LDA gives a Si_{Al} center in ScIn2AlN4 (No. 111) (substituted fraction x = 1/4) (remark: doubtful: it includes the strain energy of another functional's geometry) a substitution energy of 0.8 eV.